{"formula": "Ir4ScSr2Ge3", "sg": "P-4m2", "case": "neutral Ir self-interstitial, pure-element reservoirs, 30-atom supercell", "xc": "r²SCAN+SOC", "remark": "doubtful: it includes the strain energy of another functional's geometry", "E_form [eV]": 1.65}
{"formula": "GaCuHf4", "sg": "P4/mcc", "case": "neutral Cu vacancy, pure-element reservoirs, 24-atom supercell", "xc": "HSE", "remark": "doubtful: it includes the strain energy of another functional's geometry", "E_form [eV]": 1.01}
{"formula": "Ni2PtCo", "sg": "P4/mmm", "case": "neutral Pt vacancy, pure-element reservoirs, 32-atom supercell", "xc": "GGA-PBEsol", "E_form [eV]": 2.30}
{"formula": "TiWC2", "sg": "Pmm2", "case": "neutral C vacancy (next to 4 Ti and 2 W), pure-element reservoirs, 32-atom supercell", "xc": "r²SCAN", "E_form [eV]": 0.53}